First-principles data

compound	symmetry	functional	atomic volume [Å^3/atom]
BaSrCuAs2	Cmc2_1, #36	LDA	26.2